Calculated properties

formula & symmetry & system & functional & remark & result \\
\hline
PbSn$_{5}$Se$_{6}$ & C2/m, #12 & (010) surface plane, film 6.3 angstroms in thickness & HSE06 & - & calculated VBM–CBM gap 0.00 eV \\
BaOsFeO$_{6}$ & P312, #149 & neutral iron interstitial, 27-atom supercell & r²SCAN & - & maximum host-atom displacement Δr$_{max}$ 0.382 angstrom \\
ordered Cs$_{0.2}$Rb$_{0.8}$Br & I4/mmm, #139 & - & r2SCAN+SOC & doubtful: it includes the strain energy of another functional's geometry & formation enthalpy -2.08 eV per atom \\
La$_{5}$YAs$_{6}$ & C2/m, #12 & (010) surface plane, film 12.8 angstroms in thickness & GGA-PBEsol & - & workfunction 3.27 eV \\